TaMn3 (space group P3m1), neutral Ta-on-Mn antisite (site 3 of 5), 36-atom cell | r2SCAN (remark: not the ground state; doubtful) | average nearest-neighbor outward relaxation at the defect site 0.082 Å | greatest distance moved by any host atom 0.090 Å
GaAl5P5As (space group P3m1), Si substituting for Al (site 4 of 5), 1 in 20 | LDA (remark: doubtful) | net μ_spin per cell 0.000 μB | largest atomic spin magnetic moment 0.000 μB